{"compound": "V2AuS4", "space_group": "Imm2", "method": "OFR2", "remark": "doubtful: it includes the strain energy of another functional's geometry", "formation energy [eV per atom]": -0.9}